DFT results

gas-phase reaction Ta(NtBu)(NEt2)3 → Ta(NtBu)(NEt2)2 + NEt2 by ωB97M-V//PBE0-D3(BJ) (remark: not checked against measurements) → bond dissociation enthalpy, ΔH_298 377.8 kJ mol⁻¹, ΔG (298 K, 1 bar) 315 kJ mol⁻¹, ΔG (500 K, 1 bar) 270 kJ mol⁻¹, ΔG (700 K, 1 bar) 225 kJ mol⁻¹
gas-phase reaction Pb(NEtMe)4 → Pb(NEtMe)3 + NEtMe by r2SCAN-D4//PBE0-D3(BJ) (remark: not checked against measurements) → bond dissociation enthalpy, ΔH_298 53.0 kJ mol⁻¹
the gas-phase reaction MoCl5Br → MoCl5 + Br by CCSD(T)//PBE0-D3(BJ) → bond dissociation enthalpy, ΔH_298 56.7 kJ mol⁻¹
gas-phase reaction TaCl4(NEt2) → TaCl3(NEt2) + Cl by CCSD(T)//PBE0-D3(BJ) → bond dissociation enthalpy, ΔH_298 362.9 kJ mol⁻¹